Simulation summary

## M-phase (P21/c) ZrO2 (001) film with 6 layers of metal ions and vacuum on both sides, 2×1 lateral cell (54 Å²), no adsorbates, 1 substitutional Y at Zr sites and 1 H_i, dopants in the film centre
PBEsol on r2SCAN+rVV10 geometries results
remark: not checked against measurements
solution energy (taking up bixbyite Y2O3 and H2O and giving off monoclinic ZrO2): -0.022 eV per Y
magnitude of the change on doping in the vacuum-level step: 0.03 eV

## freestanding Hf0.5Zr0.5O2 membrane with (101) faces and 6 cation layers, derived from the tetragonal P42/nmc polymorph, indexed on a 3.6 × 3.6 × 5.2 Å cell, Hf and Zr in alternate planes, bare, doped with 1 Y for Hf and 1 interstitial H per 45 Å² cell, dopants in the middle layers
r2SCAN on r2SCAN+rVV10 geometries results
remark: not checked against measurements; the doped film is only metastable
solution energy (taking up bixbyite Y2O3 and H2O and giving off monoclinic HfO2): 0.276 eV per Y
magnitude of the change on doping in the vacuum-level step: 0.16 eV

## isolated (0001)-oriented La2O3 film with 6 cation layers, taken from the hexagonal P-3m1 structure, 1 yttrium in place of lanthanum per 53 Å² cell, outermost cation layer, clean surfaces, 2×2, Miller indices from a 3.9×3.9×6.1 Å cell
PBEsol on r2SCAN+rVV10 geometries results
remark: not checked against measurements
solution energy (taking up bixbyite Y2O3 and giving off hexagonal La2O3): 0.654 eV per Y
change on doping in the vacuum-level step (face near the dopants minus far face): -0.12 eV